Calculated properties

r2SCAN run on Au1 Ga1 Sr1(112) surface (Imm2) finished: surface energy = 0.82 J/m2
HSE06 run on Ba1 P2 Si1 (C2/c) finished: calculated band gap = 1.41 eV
r2SCAN run on Sc3Ir2In3 (P-62m), (11-20) surface finished: surface energy = 1.41 J/m2
r2SCAN+rVV10 run on Ag1 As2 Ga3 Se2 (P-4m2) finished: volume = 23.5 Å³/atom
r2SCAN run on Co1 Ge1 La1 N1 (P4/nmm) finished: net magnetic moment = 0.00 μB/atom
a test of r2SCAN+U's magnetic order (no splitting calculated) run on F6 V1 Zr1 (Fm-3m) (remark: not an altermagnet) finished: mean altermagnetic splitting in HSE06 = 0.000 eV
r2SCAN run on Au1 Ba1 O2(110) surface (C2/m) finished: surface energy = 0.54 J/m2
HSE06+D3 run on Pb4 S4 Sn1 Te1 (R3m) finished: formation energy = -0.53 eV/atom
r2SCAN run on Al1 Co2 Si1(110) surface (Fm-3m) finished: work function = 4.80 eV
r2SCAN run on Ir1 Ni1 Si1 (Pnma) finished: bulk modulus = 250 GPa
r2SCAN run on Hg1 La1 Rh1 (Cmcm) finished: net magnetic moment = 0.00 μB/atom
r2SCAN run on Au1 Ca2 Si2 (Immm) finished: net magnetic moment = 0.00 μB/atom
r2SCAN run on Al1 Ge1 Re1 (I4mm) finished: net magnetic moment = 0.00 μB/atom
r2SCAN run on Ca1 Ir1 Sn2 (Cmcm) finished: formation energy = -0.63 eV/atom
r2SCAN run on MgZn2-type ScRe2 finished: density = 13.48 g/cm³, energy above competing phases = -175 meV/atom, cohesive energy = 6.75 eV/atom, states at Fermi level = 0.66 per eV per atom
r2SCAN run on P1 Pd5 (C2/m) finished: shear modulus = 31 GPa, Young's modulus = 86 GPa
GW (G0W0 from r2SCAN) run on Hg2 Te3 Zn1 (Cc) finished: calculated band gap = 0.57 eV
r2SCAN+U+rVV10 run on O8 Sn1 Ti3(021) surface (P2) finished: surface energy = 1.54 J/m2
HSE06 run on Ag2 Cu1 S4 Sb1 (I-42m) finished: bulk modulus in HSE06 = 54 GPa, shear modulus in HSE06 = 19 GPa, Young's modulus in HSE06 = 49.9 GPa
r2SCAN run on MgScAlO4 (R3m), (10-11) surface finished: surface energy = 1.32 J/m2
r2SCAN run on Ga1 Sn2 V2 (Cmce) finished: shear modulus = 69 GPa, Young's modulus = 169 GPa
r2SCAN+U run on K1 Mn1 O4 P1 (P-1) finished: shear modulus = 17 GPa, Young's modulus = 44 GPa
HSE06 run on I3 K1 Mn1 (P21/c) finished: net magnetic moment = 0.00 μB/atom
derived from VASP (r2SCAN) and from the RPA on formation and cohesion (on r2SCAN's orbitals) run on chalcopyrite CuGaS2 (I-42d) finished: excess of the RPA's formation energy over the functional's = -0.027 eV per atom
r2SCAN run on anticotunnite Li2O(102) surface finished: surface energy = 0.92 J/m2
r2SCAN run on Cr1 Mn1 Si2(100) surface (P21) finished: work function = 4.26 eV
r2SCAN run on D022 TiAl3(101) surface finished: work function = 4.38 eV
r2SCAN+rVV10 run on Te3 Ti1(10-2) surface (P21/m) finished: work function = 4.60 eV
r2SCAN+U run on F5 Li2 V1 (C2/c) finished: bulk modulus = 60 GPa
r2SCAN+rVV10 run on Cu1 N3 (I41/amd) finished: volume = 11.4 Å³/atom
r2SCAN run on Br1 I2 K3(10-11) surface (P-3m1) finished: surface energy = 0.19 J/m2
r2SCAN+U run on Ba2 Co1 O4 (P21/c) finished: shear modulus = 31 GPa, Young's modulus = 81 GPa